* oxygen vacancy (V_O) close to the interface between amorphous SiO2 and amorphous InGaZnO4, z = 3.3 Å into amorphous InGaZnO4, with z = 0 at interface 1: r2SCAN (remark: one site in one model; one charge is only metastable; includes a wider rearrangement of the stack; a lower structure may be missing; the same calculation in HSE06 missed its lab check) E(+2/+1) − EV, with EV of amorphous InGaZnO4 2.77 eV
* a-In–Ga–Zn–O with cation ratio In:Ga:Zn = 4:1:1, In atom (bonded to 5 O at 2.04 to 2.36 Å), non-defective cell, melt-quench realization 3: r2SCAN (remark: such values missed their lab check, which had only other elements; a learned potential made the glass) ¹¹⁵In quadrupole coupling C_Q (eQV_zz/h) -290 MHz, EFG tensor asymmetry 0.74
* H2O adsorbate on OCH3-modified α-cristobalite SiO2(101) (OCH3: 4.9 nm⁻²), adsorbed as the whole molecule, 0.61 per square nanometre: CCSD(T)-corrected RPA+rSE//r2SCAN+rVV10 (remark: not checked against measurements; at best metastable, as a reacted form is lower in r2SCAN+rVV10) adsorption energy (negative if bound) -0.44 eV
* an isolated pair of neutral Kr and I atoms, lowest electronic state found, classical scattering by the repulsive part of the potential, by centre-of-mass energy: scalar-relativistic r2SCAN (remark: not checked against measurements) elastic momentum-transfer cross section Qm at 100 eV 5.68 Å², elastic momentum-transfer cross section Qm at 300 eV 3.43 Å², elastic momentum-transfer cross section Qm at 1000 eV 1.85 Å², elastic momentum-transfer cross section Qm at 3000 eV 0.964 Å²
* reconstructed, F-bearing fluorinated monoclinic HfO2(-111) after substitution of F for O (4.6 O sites per nm², 2 F per site), 1.31 nm² surface cell: RPBE//r2SCAN+rVV10 (remark: a rebuilt layer, which a real surface needn't reach) surface-modification-induced change in vacuum level relative to the electrostatic potential at the slab center -0.30 eV
* acetic acid adsorbed on bare Ru(0001), coverage 0.99 per nm², intact: r2SCAN+rVV10 net charge of the adsorbed species by Bader partitioning -0.04 e, work function shift upon adsorption -1.01 eV
* amorphous InGaZnO4, O atom (bonded to 1 In, 1 Ga and 1 Zn at 1.86 to 2.09 Å), defect-free, quenched sample 1: r2SCAN with semicore states (remark: such values missed their lab check; a learned potential made the glass) C_Q (e²qQ/h) of ¹⁷O 4.50 MHz
* gaseous MoF2Cl4⁺, doublet, cation of: tetrachlorodifluoromolybdenum: ωB97X-D3(BJ) molybdenum–fluorine distance (centre to ligand) 1.801 Å, shortest center-to-ligand Mo-Cl distance 2.163 Å, longest center-to-ligand Mo–Cl distance 2.390 Å, smallest angle between two Mo–Cl bonds at the same Mo atom 63 °, ∠(Cl–Mo–Cl)_max 156 °, min ∠Cl-Mo-F 86 °
* a-In–Ga–Zn–O with cation ratio In:Ga:Zn = 5:1:3, In atom (bonded to 5 O at 2.09 to 2.22 Å), non-defective cell, melt-quench realization 3: r2SCAN (remark: such values missed their lab check, which had only other elements; a learned potential made the glass; the sign means little, as η is near 1) ¹¹⁵In quadrupole coupling C_Q (eQV_zz/h) -154 MHz, EFG tensor asymmetry 0.91
* bare NiSi (010) substrate (Pnma axes, b < a, c), C atom (in C2H5Zn; bonded to 2 H, C and Zn, and to Ni of the surface) of reacted ZnEt2 (split into C2H5Zn (on Ni and Si) and C2H5 (on Si)), coverage 0.44 × 10¹⁴ cm⁻²: r2SCAN ΔSCF on r2SCAN+rVV10 geometries (remark: its lab check passed, but had no case like this; the thin slab distorts; the surface is metastable, as it has a lower form; other products may be lower) C 1s XPS peak position on a Fermi-referenced binding-energy scale calibrated with one measured line 283.37 eV
* YMgPd (space group P-62m), r2SCAN structure: HSE06 + Boltzmann transport with a constant mean free path (remark: the same calculation in r2SCAN missed its lab check; the mean Hall coefficient's sign depends on the scattering that is assumed; so anisotropic that a polycrystal's value can lie far from the mean) 1/(e·abs(mean RH)) at 295 K 20.0 ×10²² cm⁻³, Hall mobility μH at 295 K per nanometer of mean free path 0.184 cm² V⁻¹ s⁻¹
* otherwise adsorbate-free Si(001)-(2×1), reaction Si2H5* → SiH(SiH3)* + H* (decomposition of an adsorbed fragment; the group's H moves to a surface Si atom that is two bonds from its site, and its Si atom bonds to a surface Si atom that is two bonds from its site) at the two atoms of one dimer (Si-Si2H5 and Si-H), 2.36 nm² surface cell: r2SCAN+rVV10 (remark: not checked against measurements; a bare dimer is flat rather than buckled in some state) reaction energy to the product, at the best site found -0.80 eV
* Σ9 (221)[1-10] symmetric tilt grain boundary in CsCl-type RuAl: PBEsol (remark: not checked against measurements) grain boundary energy 1.556 J m-2
* amorphous oxide of In and Ga in the atomic ratio 3:1, O atom (bonded to 2 In and 1 Ga at 1.92 to 2.24 Å), non-defective cell, melt-quench realization 3: r2SCAN with semicore states (remark: such values missed their lab check; a learned potential made the glass) C_Q (e²qQ/h) of ¹⁷O 2.76 MHz
* LuRu3B2 (space group P6/mmm), r2SCAN structure: HSE06 + Boltzmann transport with a constant mean free path (remark: not checked against measurements) orbital contribution to the transverse MR ratio (3-axis avg., B·λ = 100 T·nm) 1.0 %, orbital contribution to the transverse MR ratio (3-axis avg., B·λ = 1000 T·nm) 30 %, orbital Δρ/ρ (B ∥ I, three-axis average, Bℓ = 100 T nm) 0.44 %, orbital Δρ/ρ (B ∥ I, three-axis average, Bℓ = 1000 T nm) 13 %
* TiCl2 (titanium(II) chloride) (space group R3m): r2SCAN+rVV10//rev-vdW-DF2 (remark: not checked against measurements) ΔHf(298 K) from Ti(s) and Cl2(g, 1 bar), harmonic approximation -1.858 eV atom⁻¹
* Mo(s) (space group Im-3m), etch reaction Mo(s) + 3 CO(g) → Mo(CO)3(g): r2SCAN+rVV10 ΔE_overall per atom removed 0.22 eV
* fcc elemental rhodium, vanadium substitutional next to the vacancy, lowest-energy state along the hop path: PBEsol (remark: a rival form or path lies close; this method missed its lab check) Ω_rel -5.6 Å³
* single Ru atom adsorbed on clean GaN(10-10), unreacted adsorbed state: rev-vdW-DF2 (remark: the same calculation in r2SCAN+rVV10 missed its lab check) adsorption energy relative to the isolated gas-phase atom (positive = exothermic) 3.31 eV
* F⁻ formation from gaseous CHFBr by electron-induced ion-pair dissociation, leaving CHBr⁺: ωB97M-V//ωB97X-D3(BJ) (remark: not checked against measurements) thermochemical threshold at 0 K 10.47 eV
* wz-AlN:Mg,Ti with 8.33% Mg and 8.33% Ti as percentages of all cation sites, (0001) film, -2% epitaxial strain, one Al40Mg4Ti4N48 SQS supercell: r2SCAN (remark: not checked against measurements) vL along c at constant D 10.71 km/s
* gas-phase dissociative ionization e⁻ + SiF2(OiPr) → SiF(OiPr)⁺ + F + 2 e⁻: r2SCAN-D4//ωB97X-D3(BJ) (remark: not checked against measurements) thermochemical threshold at 0 K 13.65 eV
* single In atom adsorbed on graphene: transition-state theory on rev-vdW-DF2 (remark: the same calculation in r2SCAN+rVV10 missed its lab check on barriers; the prefactor is assumed, and may be tenfold off; only a scale, as the barrier is under 3 kT) single-path hopping rate in the most favorable direction at 25 °C 6.3e+11 s⁻¹, single-path hopping rate in the most favorable direction at 100 °C 1.2e+12 s⁻¹, single-path hopping rate in the most favorable direction at 250 °C 2.9e+12 s⁻¹, single-path hopping rate in the most favorable direction at 400 °C 5.1e+12 s⁻¹
* Y,Ge-codoped polar orthorhombic (Pca2_1) Hf0.5Zr0.5O2 with Y on 12.5% and Ge on 6.25% of the cation sites and compensating vacancies on 3.12% of the O sites, stress-free, one Hf13Zr13Y4Ge2O62 SQS, monodomain, 1 = long axis, 3 = polarization direction with fluorite as the nonpolar reference: PBEsol (remark: not checked against measurements) elastic stiffness C11 312 GPa, elastic stiffness C22 353 GPa, elastic stiffness C33 339 GPa, elastic stiffness C23 115 GPa, elastic stiffness C13 96 GPa, elastic stiffness C12 122 GPa